Simulation summary

(110) Ni2Ti13 surface [P-1], t_film = 8.3 Å; r²SCAN; DOS within ~0.2 eV of EF: 1.222 states/eV per atom
Zr3Mn3Ge2Si, (10-10) film, about 11 Å thick (on the ordered crystal's own axes); vdW-DF2; DOS within ~0.2 eV of EF: 0.853 states/eV per atom; spin polarisation near the Fermi level: -15.26 %; maximum site-projected spin moment: 2.925 μ_B
(001) CuSbTi surface [I4/mmm], t_film = 20.1 Å; r²SCAN; DOS within ~0.2 eV of EF: 0.629 states/eV per atom
CaZnSn [Pnma], (001) surface, 11.9 Å film; GGA-PBEsol; DOS within ~0.2 eV of EF: 0.299 states/eV per atom
Ag3Pt2 [P42/m]; GGA-PBEsol; DOS within ~0.2 eV of EF: 0.512 states/eV per atom; G_VRH: 52.54 GPa; modulus of elasticity (Hill average): 142.8 GPa; second-order elastic constant C11: 227.3 GPa; second-order elastic constant C12: 131.9 GPa; second-order elastic constant C13: 148.3 GPa
AuBa2Se [Pmmn]; LDA; DOS within ~0.2 eV of EF: 0.451 states/eV per atom
Y3CBi [P4/mbm]; OFR2; DOS within ~0.2 eV of EF: 0.657 states/eV per atom
AgGa2Rh2 [P4/mbm]; HSE; DOS within ~0.2 eV of EF: 0.298 states/eV per atom
LaRhSi2 [Cmcm]; HSE; DOS within ~0.2 eV of EF: 0.386 states/eV per atom
Cu2La, (110)-oriented film, thickness ~13 Å, Ge replacing the outermost Cu atoms; vdW-DF-cx; DOS within ~0.2 eV of EF: 0.710 states/eV per atom
In2Rh [Fm-3m]; GGA-PBEsol; DOS within ~0.2 eV of EF: 0.510 states/eV per atom; ⟨vF⟩: 8.547 10⁵ m/s; G_VRH: 31.89 GPa; modulus of elasticity (Hill average): 87.17 GPa; second-order elastic constant C11: 151.4 GPa; second-order elastic constant C12: 87.88 GPa
(101) AuNb8 surface [I4/mmm], t_film = 12.7 Å; HSE; DOS within ~0.2 eV of EF: 0.730 states/eV per atom
(110) AgCuScY surface [F-43m], t_film = 4.8 Å; LDA; DOS within ~0.2 eV of EF: 1.073 states/eV per atom
(11-20) Ag3Al2Cu2 surface [R3m], t_film = 5.6 Å; LDA (remark: doubtful); DOS within ~0.2 eV of EF: 0.309 states/eV per atom
(100) AgCa2Cu2 surface [C2/c], t_film = 14.2 Å; HISS; DOS within ~0.2 eV of EF: 0.398 states/eV per atom
(100) NiRuSi surface [Pnma], t_film = 8.2 Å; GGA-PBEsol; DOS within ~0.2 eV of EF: 1.069 states/eV per atom
(001) IrMg2Zn2 surface [C2/c], t_film = 13.2 Å; r2SCAN+SOC; DOS within ~0.2 eV of EF: 0.240 states/eV per atom
AlGa4La5 [P4/mmm]; r2SCAN+SOC; DOS within ~0.2 eV of EF: 0.464 states/eV per atom
CGaTi2 [R-3m]; HSE; DOS within ~0.2 eV of EF: 0.241 states/eV per atom; ⟨vF⟩: 6.015 10⁵ m/s
Hf3Se6Te2V [Pm], two-dimensional crystal, number of layers: 1; r2SCAN+D3(BJ); DOS within ~0.2 eV of EF: 0.267 states/eV per atom; spin polarisation near the Fermi level: 60.98 %; maximum site-projected spin moment: 1.618 μ_B
Co5Ru2 [R-3m]; r²SCAN; DOS within ~0.2 eV of EF: 0.931 states/eV per atom; spin polarisation near the Fermi level: -42.15 %; maximum site-projected spin moment: 1.977 μ_B
(0001) Co3Ti4 surface [P63/m], t_film = 10.5 Å; vdW-DF-cx; DOS within ~0.2 eV of EF: 0.995 states/eV per atom
(010) Ir7Rh3 surface [C2/m], t_film = 3.8 Å; r2SCAN+SOC; DOS within ~0.2 eV of EF: 1.772 states/eV per atom
(110) Ga4Mn5Zn surface [P4/mmm], t_film = 7.6 Å; r²SCAN; DOS within ~0.2 eV of EF: 0.538 states/eV per atom; spin polarisation near the Fermi level: -38.82 %; maximum site-projected spin moment: 4.123 μ_B